GGA-PBEsol run on TiRu3Al5 in Imm2, at 2.5 GPa finished: mean atomic volume = 16 Å^3/atom
optB88-vdW run on S1 Se1 Sn3 Te1 in C2, C2 ordered phase, 71% dissimilar pairs finished: mean atomic volume = 31 Å^3/atom